DFT results

crystal & space group & case & theory & remark & result \\
\hline
monolayer WSe₂ capped with amorphous HfO₂ & - & Hf atom (bonded to 6 O at 2.01 to 2.18 Å; 2.2 Å from the defect's centre; 6.0 Å into the amorphous HfO2 from the interface) at an O vacancy (charge +2; 6.4 Å into the amorphous HfO2 from the interface) in a stack & r2SCAN ΔSCF on HSE06+D3(BJ) geometries & atoms' shifts narrowly missed their lab check; one small model of the interface; includes a wider rearrangement of the stack; an unsure alignment; atoms move off their sites; the defect has rebonded away from its first site; the frozen core made Hf's shifts 21% too large in test molecules & Hf 4f binding energy shift with respect to the same atom without the defect 0.39 eV \\
amorphous SiO₂ capped with amorphous HfO₂ & - & Hf atom (bonded to 5 O at 1.95 to 2.16 Å and 1 H at 2.04 Å; bonded to the added H; 0.6 Å into the amorphous HfO2 from the interface) at an O vacancy with added H (charge -1; 1.5 Å into the amorphous HfO2 from the interface) in a stack & r2SCAN ΔSCF on HSE06 geometries & atoms' shifts narrowly missed their lab check; one small model of the interface; the frozen core made Hf's shifts 21% too large in test molecules & Hf 4f binding energy shift with respect to the same atom without the defect -0.21 eV \\
β-Si3N4 & P63/m & Hf on Si's site next to a vacancy of N, charge -3, on the N site with 3 Si at 1.73 to 1.74 Å, atom: Hf with 3 N at 2.05 to 2.09 Å and 2 Si at 2.57 Å, part of the defect & PBEsol ΔSCF on r2SCAN geometries & such values missed their lab check, which had only other elements; the frozen core may make Hf's shifts 10 to 20% too large & Hf 4f XPS chemical shift vs. Hf on the Si site (q = 0) -3.38 eV \\
amorphous Al₂O₃ capped with amorphous HfO₂ & - & Hf atom (bonded to 1 H at 1.99 Å and 6 O at 2.09 to 2.20 Å; bonded to the added H; 1.4 Å into the amorphous HfO2 from the interface) at an O vacancy with added H (charge -1; 0.3 Å into the amorphous HfO2 from the interface) in a stack & HSE06 ΔSCF & atoms' shifts narrowly missed their lab check; one small model of the interface; includes a wider rearrangement of the stack; the frozen core made Hf's shifts 21% too large in test molecules & Hf 4f CLS vs. mean BE inside defect-free a-HfO₂ -0.26 eV \\
orthorhombic Hf₀.₅Zr₀.₅O₂(100) film on an amorphous SiO₂ substrate & - & Hf atom (bonded to 7 O at 2.02 to 2.50 Å and 1 Cl at 2.52 Å; bonded to the added Cl; 0.7 Å into the orthorhombic Hf0.5Zr0.5O2 from the interface) at an O vacancy with added Cl (charge +1; 0.6 Å into the orthorhombic Hf0.5Zr0.5O2 from the interface) in a stack & HSE06 ΔSCF & atoms' shifts narrowly missed their lab check; one small model of the interface; the alloy is an ordered stand-in; the frozen core made Hf's shifts 21% too large in test molecules & Hf 4f binding energy shift with respect to the same atom without the defect 0.64 eV \\
amorphous InGaZnO₄ capped with amorphous HfO₂ & - & Hf atom (bonded to 6 O at 2.00 to 2.37 Å; 2.3 Å from the defect's centre; 3.6 Å into the amorphous HfO2 from the interface) at an O vacancy with added 2 H (charge +4; 5.3 Å into the amorphous HfO2 from the interface) in a stack & PBEsol ΔSCF on HSE06 geometries & atoms' shifts narrowly missed their lab check; one small model of the interface; includes a wider rearrangement of the stack; the passivant doesn't stay bonded at the defect; the frozen core made Hf's shifts 21% too large in test molecules & Hf 4f CLS vs. mean BE inside defect-free a-HfO₂ 0.58 eV; initial-state term of the Hf 4f XPS chemical shift, measured from the mean peak position within the amorphous HfO₂ layer of the model without the defect 0.50 eV; screening contribution to the Hf 4f binding-energy shift with respect to the average inside the a-HfO₂ without the defect 0.08 eV \\
amorphous InGaZn₄O₇ capped with amorphous HfO₂ & - & Hf atom (bonded to 5 O at 1.99 to 2.16 Å; 2.4 Å from the defect's centre; 0.4 Å into the amorphous HfO2 from the interface) at an O vacancy (charge +2; 0.6 Å into the amorphous InGaZn4O7 from the interface) in a stack & r2SCAN ΔSCF on HSE06 geometries & atoms' shifts narrowly missed their lab check; one small model of the interface; includes a wider rearrangement of the stack; the frozen core made Hf's shifts 21% too large in test molecules & Hf 4f binding energy shift with respect to the same atom without the defect 0.40 eV \\
HfO₂ on SiO₂/Si(110) & - & Hf atom (bonded to 5 O at 2.02 to 2.11 Å; 3.3 Å from the defect's centre; 3.5 Å into the amorphous HfO2 from the SiO2/HfO2 interface nearest the channel's lower face) at interstitial H (charge +1; 5.2 Å into the amorphous HfO2 from the SiO2/HfO2 interface nearest the channel's lower face) in a stack & PBEsol ΔSCF on HSE06 geometries & atoms' shifts narrowly missed their lab check; one small model of the interface; includes a wider rearrangement of the stack; a final state kept from drawing electrons into an empty level; the frozen core made Hf's shifts 21% too large in test molecules & Hf 4f CLS vs. mean BE inside defect-free a-HfO₂ 0.29 eV; initial-state term of the Hf 4f XPS chemical shift, measured from the mean peak position within the amorphous HfO₂ layer of the model without the defect 0.30 eV; screening contribution to the Hf 4f binding-energy shift with respect to the average inside the a-HfO₂ without the defect -0.01 eV \\
HfO₂/SiO₂ on Si₀.₅Ge₀.₅(001) pseudomorphically strained to Si & - & Hf atom (bonded to 5 O at 1.89 to 2.20 Å; 2.8 Å into the amorphous HfO2 from the SiO2/HfO2 interface nearest the channel's lower face) in a stack & PBEsol ΔSCF on HSE06 geometries & atoms' shifts narrowly missed their lab check; one small model of the interface; the alloy is an ordered stand-in; a final state kept from drawing electrons into an empty level; the frozen core made Hf's shifts 21% too large in test molecules & Hf 4f CLS vs. mean BE inside a-HfO₂ -0.06 eV; initial-state contribution to the Hf 4f core-level shift relative to the mean line inside the amorphous HfO₂ -0.18 eV; final-state part of the Hf 4f CLS (vs. a-HfO₂ interior mean) 0.12 eV \\